Calculated properties

Crystal; Case; Functional; Remark; Product-complex free energy at 25 °C, referenced to the free reactants [kJ/mol]
aqueous cleavage of the Si-Si bond of SiH(OH)-SiH2 in the ring SiH(OH)(SiH2)3 (a cluster model of amorphous silicon) by HF2⁻; microsolvated by 3 extra waters, 1 mol/L etchant, associative route; ωB97M-V/C-PCM//B3LYP-D4; this method missed its lab check; -147.1
Ge–H bond scission in Ge(OH)3-H by F⁻(aq); microsolvated by 3 extra waters, 1 mol/L etchant, associative route; r2SCAN-D4/SMD//B3LYP-D4; this method missed its lab check; -12.4
aqueous cleavage of the Si-O bond of Si(CH2Cl)(OH)2-OSiH3 (a cluster model of a low-k film or a silane's monolayer) by HF with H3O⁺; extra explicit H2O: 3, etchant: 1 mol/L, preassociated, mechanism: associative; ωB97M-V/SMD//B3LYP-D4; this method missed its lab check; 12.2
aqueous cleavage of the Sn-O bond of Sn(OH)3-OGa(OH)2(H2O) (a cluster model of an oxide of In, Ga, Zn or Sn, such as IGZO or ITO) by oxalic acid; extra explicit waters: 3, etchant: 1 M, path: new group binds to the metal first; LC-ωPBE-D3(BJ)/SMD//B3LYP-D4; "this method missed its lab check; includes the metal's uptake of water; the metal may hold too few waters; forms with a further bridge, which can be much lower, were left out"; -98.7
aqueous-phase reaction of HF2⁻ with SiH2(OH)-SiH(SiH3)2 (Si cluster model) that breaks the Si-Si bond; microsolvated by 3 extra waters, 1 mol/L etchant, associative route; PBE0-D3(BJ)/SMD//B3LYP-D4; this method missed its lab check; -71.6
the aqueous cleavage of the Si-N bond of Si(NH2)2(OH)-NH2 (a cluster model of silicon nitride) by F⁻; 3 further explicit waters, etchant at 1 mol/L, associative path; DLPNO-CCSD(T)/CBS//B3LYP-D4 plus ωB97M-V/SMD solvation; this method missed its lab check; -4.7
Ge–Si bond cleavage in Ge(OH)3-SiH3 (a cluster model of SiGe) by HF2⁻ in aqueous solution; microsolvated by 3 extra waters, 1 mol/L etchant, associative route; PBE0-D3(BJ)/SMD//B3LYP-D4; this method missed its lab check; 9.5
Si–N bond cleavage by aqueous H2PO4⁻ in the silicon nitride cluster model Si(NH2)2F-NHSiH3; microsolvated by 3 extra waters, 1 mol/L etchant, associative route; LC-ωPBE-D3(BJ)/SMD//B3LYP-D4; "this method missed its lab check; a structure keeps a stray imaginary mode"; -58.5
the aqueous cleavage of the Si-N bond of Si(NH2)3-NHSiH3 (a cluster model of silicon nitride) by HF with HCl; 3 further explicit waters, etchant at 1 mol/L, its parts already together, associative path; r2SCAN-D4/SMD//B3LYP-D4; this method missed its lab check; -150.4
Ti–O bond cleavage in TiF3-OTi(OH)3 (a cluster model of TiO2) by F⁻ in aqueous solution; extra explicit waters: 3, etchant: 1 M, path: new group binds to the metal first; PBE0-D3(BJ)/SMD//B3LYP-D4; "this method missed its lab check; includes the metal's uptake of water; the metal may hold too few waters; forms with a further bridge, which can be much lower, were left out"; -26.2
the aqueous cleavage of the Ge-Ge bond of GeH2(OH)-GeH3 (a cluster model of germanium) by OH⁻; 3 further explicit waters, etchant at 1 mol/L, associative path; PBE0-D3(BJ)/SMD//B3LYP-D4; this method missed its lab check; 23.4
the aqueous cleavage of the Ge-H bond of Ge(GeH3)(OH)2-H (a cluster model of germanium) by OH⁻; 3 further explicit waters, etchant at 1 mol/L, associative path; r2SCAN-D4/SMD//B3LYP-D4; this method missed its lab check; -17.7
the aqueous cleavage of the Si-Si bond of Si(OH)2F-SiH3 (a cluster model of silicon) by OH⁻; 3 further explicit waters, etchant at 1 mol/L, associative path; LC-ωPBE-D3(BJ)/SMD//B3LYP-D4; this method missed its lab check; -121.2
Si-Si bond cleavage in SiH2(OH)-SiH2OH (a cluster model of silicon) by HF in aqueous solution; microsolvated by 3 extra waters, 1 mol/L etchant, associative route; LC-ωPBE-D3(BJ)/SMD//B3LYP-D4; this method missed its lab check; -102.0
Hf–N bond breaking by HF2⁻(aq) in the Hf(OH)3-NH2 cluster model of an oxidized Hf nitride surface; extra explicit waters: 3, etchant: 1 M, path: new group binds to the metal first; r2SCAN-D4/SMD//B3LYP-D4; "this method missed its lab check; includes the metal's uptake of water; the metal may hold too few waters"; -179.0
Si–N bond cleavage by aqueous HF2⁻ in the silicon nitride cluster model Si(OH)3-NHSiH3; microsolvated by 3 extra waters, 1 mol/L etchant, associative route; r2SCAN-D4/SMD//B3LYP-D4; this method missed its lab check; -47.2